Calculations on the (101) surface plane of Ca3Al2O6 [#139] (slab thickness = 10.8 Å) with HSE yield a theoretical minimum direct energy gap of 4.931 eV. Calculations on the (100) surface plane of YZnSbO [#129] (slab thickness = 8.1 Å) with HSE yield a theoretical minimum direct energy gap of 1.086 eV. With HSE, we obtain for the (11-20) surface of RbLiPdF6 [P312] (10.5 Å film) a theoretical minimum direct energy gap of 0.902 eV. Calculations on the (11-20) surface of KN3 [R-3m] (10.3 Å film) with HSE yield a theoretical minimum direct energy gap of 4.787 eV.